DFT results

Compound, Space group, System, expt., Theory, Remark, Surface energy γ [J/m2]
YRuSi, "P4/nmm, No. 129", "(100) surface plane, 18.7 Å film", -, PET-OMAD-S (machine-learned potential), -, 1.74
β-PbO2, P42/mnm, "(100) surface, 12.5 Å film", -, PET-OMat-S (machine-learned potential), -, 0.69
PtNi₅, "P3̄m1, No. 164", "(101̄0) surface plane, 6.6 Å film", -, MEAM (force field), -, 1.76
YScCSe, "R3m, No. 160", "(112̄0) surface plane, 5.4 Å film", -, PET-OMat-S (machine-learned potential), -, 1.25
AlB2-type yttrium diboride, -, "(101̄1) surface plane, 20.5 Å film", -, SG4, doubtful: it includes the strain energy of another functional's geometry, 1.98
HfTiNbSi₆, "Imm2, No. 44", "(110) surface plane, 4.6 Å film", -, PET-OMat-S (machine-learned potential), -, 1.23
Pd₄Au₃Sn, "I4/mmm, No. 139", "(100) surface plane, 10.4 Å film", -, r²SCAN+D3(BJ), doubtful: it includes the strain energy of another functional's geometry, 1.64
HfAgZn, "P6̄2m, No. 189", "(101̄0) surface plane, 13.4 Å film", -, GGA-PBEsol, -, 1.82
Fe (iron), "R3̄m, No. 166", "(0001) surface plane, 7.7 Å film", "Fe (δ, Im-3m): mean surface energy 2.08 J/m² (at the melting point)", r²SCAN+SOC, doubtful: it includes the strain energy of another functional's geometry, 0.93
Li₄UO₅, "I4/m, No. 87", "(110) surface plane, 18.9 Å film", -, GGA-PBEsol, -, 0.53
Mg₂InN, "P6₃/mmc, No. 194", "(112̄0) surface plane, 8.0 Å film", -, PET-OMAD-S (machine-learned potential), -, 1.21
Nb₂Ru, "P3̄m1, No. 164", "(101̄0) surface plane, 3.9 Å film", -, PET-OMat-S (machine-learned potential), -, 2.44
Y₆N₅F, "C2/m, No. 12", "(010) surface plane, 15.5 Å film", -, AM05, doubtful: it includes the strain energy of another functional's geometry, 2.77
Y2PdAg, P4/mmm, "(110) surface, 5.0 Å film", -, HISS, doubtful: it includes the strain energy of another functional's geometry, 0.99
Tl2RuCl2Br4, C2/m, "(001) surface, 17.5 Å film", -, GGA-PBEsol, -, 0.09
IrSbP, P21/c, "(001) surface, 8.6 Å film", -, HSE, doubtful: it includes the strain energy of another functional's geometry, 1.46
Hf₂Mo₃Si₄, "P2₁/c, No. 14", "(010) surface plane, 10.0 Å film", -, rev-vdW-DF2, doubtful: it includes the strain energy of another functional's geometry, 2.55
Sr₄Mg₅La, "P4/mmm, No. 123", "(110) surface plane, 11.5 Å film", -, GGA-PBEsol, -, 0.60
ordered InCl₀.₆I₀.₄, "C2/m, No. 12", "(010) surface plane, 9.5 Å film", -, PET-OMat-S (machine-learned potential), -, 0.07
ZrNiGe, Pnma, "(001) surface, 10.9 Å film", -, HSE, doubtful: it includes the strain energy of another functional's geometry, 2.58
CdSnS₂, "P6₃mc, No. 186", "(112̄0) surface plane, 4.0 Å film", -, GGA-PBEsol, -, 0.23
CaZnAs, "C2/m, No. 12", "(010) surface plane, 6.3 Å film", -, TM, doubtful: it includes the strain energy of another functional's geometry, 0.81
Cu₈Si, "I4/mmm, No. 139", "(100) surface plane, 15.0 Å film", -, r²SCAN+D3(BJ)-ATM, -, 1.99
Mg₃ZrAu₂, "Pmc2₁, No. 26", "(110) surface plane, 12.1 Å film", -, HSE, doubtful: it includes the strain energy of another functional's geometry, 1.25
La2YNi2B2N3, I4/mmm, "(100) surface, 7.3 Å film", -, GGA-PBEsol, -, 1.67
Li₂Ba₂ThS₅, "C2/m, No. 12", "(100) surface plane, 12.0 Å film", -, GGA-PBEsol, -, 0.51
Pt₄Cu, "I4/m, No. 87", "(110) surface plane, 4.3 Å film", -, DFT-LDA, doubtful: it includes the strain energy of another functional's geometry, 2.98
LuBiO₃, "R3c, No. 161", "(112̄0) surface plane, 5.9 Å film", -, GGA-PBEsol, -, 0.74
CoPtSi, "F4̄3m, No. 216", "(110) surface plane, 7.7 Å film", -, GGA-PBEsol, -, 2.16
Ag₄Zn₅Al, "P4/mmm, No. 123", "(110) surface plane, 3.9 Å film", -, PET-MAD-S 1.6 (machine-learned potential), -, 0.98
Ti₂Nb₅Mo, "I4/mmm, No. 139", "(100) surface plane, 6.8 Å film", -, GGA-PBEsol, -, 2.25
InGa4P4As, R3m, "(11-20) surface, 5.9 Å film", -, PET-OMat-S+D3(BJ) (machine-learned potential), -, 0.92